First-principles data

compound & space group & system & method & remark & result & experiment \\
\hline
BaFe$_{2}$S$_{3}$ & Cmcm & (110) face, t$_{film}$ = 6.8 Å & GGA-PBE & - & work function φ 3.45 eV & - \\
ordered In$_{0.25}$Al$_{0.75}$N & P3m1 & zinc substituting for aluminum (site 1 of 3), 1-in-12 replacement & optB86b-vdW & doubtful: it includes the strain energy of another functional's geometry & substitution energy E$_{sub}$ 4.24 eV & - \\
α-quartz SiO$_{2}$ & - & (0001) face, t$_{film}$ = 9.2 Å & r²SCAN & doubtful: it includes the strain energy of another functional's geometry & surface energy γ 2.50 J/m² & SiO2 (quartz, P3121): mean surface energy = 0.78 J/m² (powder) \\
W$_{4}$BO & I$\bar{4}$m2 & (100) face, t$_{film}$ = 8.7 Å & DFT-LDA & - & density of states within about 0.2 eV of the Fermi energy 0.540 states/eV per atom & - \\